DFT results

Task: estimate the r2SCAN+SOC result for the (010) surface of VMo4 (C2/m) (8.7 Å film).
Answer: electronic density of states near the Fermi level (within about 0.2 eV) 0.800 states/eV per atom

Q: What does SevenNet-l3i5 (machine-learned potential) give for a (010)-oriented surface of Pb4SnSe2Te3 (C2/m) (6.7 Å thick film)?
A: The surface energy γ is 0.40 J m-2.

Task: estimate the DFT-r2SCAN result for Ti2RhC (R-3m).
Answer: unit-cell edge length a 2.990 Å and lattice parameter c 19.64 Å

Q: What does PET-OMAD-S (machine-learned potential) give for rhenium replacing silicon in ThSi2-type yttrium disilicide (I41/amd) (site fraction 1/20)?
A: The ΔE_sub is 0.32 eV.

Q: What does AM05 give for PbSn4S5 (I4) (remark: doubtful: it includes the strain energy of another functional's geometry)?
A: The formation enthalpy is -0.45 eV atom⁻¹.

Q: What does DFT-r2SCAN give for Sn substituting for Mn in Heusler Co2MnGa (Fm-3m) (1 in 8)?
A: The electronic density of states near the Fermi level (within about 0.4 eV) is 0.749 states/eV per atom, the spin polarization near E_F is 2.51 %, the net spin magnetic moment per cell is 33.55 μ_B and the maximum spin magnetic moment on a single atom is 3.168 μ_B.

Task: estimate the DFT-r2SCAN result for scandium replacing indium (6-fold site) in In5Se8 (I-4m2) (site fraction 1/10).
Answer: unit-cell edge length a 7.926 Å, lattice parameter c 11.22 Å, average distance from the dopant site to its 6 nearest neighbors 2.727 Å and relative change in volume per atom -1.068 %

Task: estimate the r2SCAN+rVV10 result for the (100) surface of In2Ga3Sb5 (I-4m2) (6.7 Å film) (remark: doubtful: it includes the strain energy of another functional's geometry).
Answer: surface energy γ 0.64 J m-2

Task: estimate the SevenNet-l3i5 (machine-learned potential) result for LaPbSbO6 (P312).
Answer: formation enthalpy -1.86 eV atom⁻¹

Task: estimate the SCAN result for arsenic replacing ruthenium in B2 ruthenium aluminide (x_As = 12.5%) (remark: doubtful).
Answer: electronic density of states near the Fermi level (within about 0.4 eV) 0.485 states/eV per atom

Q: What does DFT-PBEsol give for silicon replacing germanium in Ba4GeP (Fddd) (site fraction 1/4)?
A: The ΔE_sub is 0.49 eV.

Task: estimate the DFT-r2SCAN result for a (110)-oriented surface of FrPbSb (C2/m) (8.6 Å thick film).
Answer: calculated E_g 0.58 eV